Simulation summary

r2SCAN gives hexagonal Re₂U a crystallographic density D_x of 18.62 g/cm³ and an E_coh per atom of 6.84 eV/atom.
r2SCAN gives orthorhombic Sn₂AuCs₂ (Cmcm) a crystallographic density D_x of 5.11 g/cm³, an energy relative to the most stable decomposition products of 244 meV/atom, an E_coh per atom of 2.44 eV/atom and a DOS at E_F of 0.49 per eV per atom.
r2SCAN predicts that tetragonal CdKSb (P4/nmm) has a crystallographic density D_x of 4.70 g/cm³ and an E_coh per atom of 2.02 eV/atom.
r2SCAN predicts that rhombohedral Th₅Ca₃P₄ (R3̄m) has a crystallographic density D_x of 6.17 g/cm³ and an E_coh per atom of 5.19 eV/atom.
LDA predicts that YGaAl (P-6m2) has a crystallographic density D_x of 5.31 g/cm³ and a DOS at E_F of 0.37 per eV per atom.
r2SCAN+rVV10 predicts that tetragonal PbIn₄AgNa (P4/mmm) has a crystallographic density D_x of 7.55 g/cm³, an energy relative to the most stable decomposition products of 64 meV/atom, an E_coh per atom of 2.63 eV/atom and a DOS at E_F of 0.36 per eV per atom.
r2SCAN predicts that tetragonal PdK₅SbH₂ (P4/mmm) has a crystallographic density D_x of 2.57 g/cm³, an energy relative to the most stable decomposition products of 0 meV/atom and an E_coh per atom of 2.15 eV/atom.
r2SCAN predicts that Li4FeSb2 (Cm) has a crystallographic density D_x of 4.09 g/cm³, an energy relative to the most stable decomposition products of 75 meV/atom and an E_coh per atom of 2.79 eV/atom.
r2SCAN predicts that LiCaIrH6 (P3m1) has a crystallographic density D_x of 3.59 g/cm³, an energy relative to the most stable decomposition products of 107 meV/atom and an E_coh per atom of 3.30 eV/atom.
r2SCAN predicts that cubic CdHgNa₆ (Fm3̄m) has a crystallographic density D_x of 3.23 g/cm³, an energy relative to the most stable decomposition products of 33 meV/atom, an E_coh per atom of 1.07 eV/atom and a DOS at E_F of 0.35 per eV per atom.
r2SCAN+rVV10 predicts that tetragonal InZr₅Sb₂ (I4/mcm) has a crystallographic density D_x of 7.65 g/cm³, an energy relative to the most stable decomposition products of -26 meV/atom, an E_coh per atom of 5.48 eV/atom and a DOS at E_F of 0.55 per eV per atom.
r2SCAN predicts that monoclinic TiAlKO₄ (Pc) (without spin polarization) has a crystallographic density D_x of 2.43 g/cm³ and an E_coh per atom of 5.97 eV/atom.
r2SCAN predicts that ZrNiP (Pnma) has a crystallographic density D_x of 7.11 g/cm³, an energy relative to the most stable decomposition products of 64 meV/atom, an E_coh per atom of 5.77 eV/atom and a DOS at E_F of 0.45 per eV per atom.
r2SCAN gives tetragonal Zn₂SrGe₂ (I4/mmm) a crystallographic density D_x of 5.90 g/cm³, an E_coh per atom of 2.84 eV/atom and a DOS at E_F of 0.306 per eV per atom.
r2SCAN gives hexagonal SrLiP (P6₃/mmc) a crystallographic density D_x of 3.13 g/cm³, an energy relative to the most stable decomposition products of -69 meV/atom and an E_coh per atom of 3.41 eV/atom.
r2SCAN+rVV10 predicts that orthorhombic SnAsPS (Pmn2₁) has a crystallographic density D_x of 4.63 g/cm³, an energy relative to the most stable decomposition products of 48 meV/atom and an E_coh per atom of 3.50 eV/atom.